{"compound": "Nb_Mo–H_ad defect pair in a free-standing trigonal-prismatic (2H) MoS₂ monolayer", "method": "HSE06", "preferred charge state when the Fermi level lies at the middle of the band gap [e]": 0.00, "sole stable charge state [e]": 0.00}